Calculated properties

orthorhombic Zn3Hg3SeTe5 (Pmm2) | PET-OMat-S+D3(BJ) (machine-learned potential) | formation energy per atom: -0.2 eV atom⁻¹
Sc2InGaO6 (P-3m1) | SG4 | θ_D from elastic constants: 428.0 K
rhombohedral cesium hexachloroniobate(V) (CsNbCl6) (R-3), P = 8 GPa | DD-PBE0+SOC | theoretical minimum direct band gap: 3.785 eV
wurtzite cadmium sulfide, ε_[11-20] = +2%, uniaxial | RS-DDH | theoretical band-gap energy: 2.2 eV [expt.: unstrained CdS (P63mc): band gap = 2.4 eV (295 K)]
orthorhombic V2CN (Amm2) | DFT-HSE06 | density of states N(E) averaged over approximately E_F ± 0.4 eV: 0.256 states/eV per atom | VRH shear modulus G: 152.1 GPa | Young's modulus E in the Hill approximation: 391.1 GPa | Poisson's ratio ν_H in the Hill approximation: 0.286 | longitudinal sound velocity v_l (polycrystalline): 9.406 km/s | S-wave velocity of the polycrystalline material: 5.150 km/s
trigonal Ca2ScS3 (P-3m1) | DFT-PBEsol | K_0: 75 GPa
YGaH6 (R-3m), +1% biaxial strain in the (0001) plane | DFT-PBEsol | atomic volume: 8 Å³ per atom
B3 beryllium selenide, under biaxial strain of +1.5% in the (001) plane | GFN1-xTB (tight binding) | atomic volume: 17 Å³ per atom
tetragonal YScIn2N4 (I-4m2) | SevenNet-l3i5 (machine-learned potential) | formation energy per atom: -0.7 eV atom⁻¹
trigonal InAl3P3Sb (P3m1) | DFT-r2SCAN | atomic volume: 24 Å³ per atom
cubic Au3NbSe4 (P-43m) | PET-MAD-S 1.6 (machine-learned potential) | K_0: 44 GPa
ScGaN2 (P3m1), -4.5% uniaxial strain along [1-100] | DFT-r2SCAN | theoretical minimum direct band gap: 2.606 eV
orthorhombic ordered Mg0.75Hg0.25Se (Cmmm) | SevenNet-l3i5 (machine-learned potential) | frequency of the lowest Γ-point optical mode (negative values denote imaginary frequencies): 40.79 cm-1
tetragonal YAgS2 (P-42_1m) | DFT-r2SCAN | formation energy per atom: -1.6 eV atom⁻¹
alpha-germanium telluride (R3m), ε_[1-100] = +0.5%, uniaxial | MN12-SX | theoretical band-gap energy: 1.3 eV [expt.: unstrained GeTe (R3m): optical gap = 0.8 eV (crystalline, approximate absorption edge, probably Burstein-shifted above the true gap)]
TiNb2Mn3 (P4/mmm), -0.5% uniaxial strain along [100] | DFT-r2SCAN | atomic volume: 14 Å³ per atom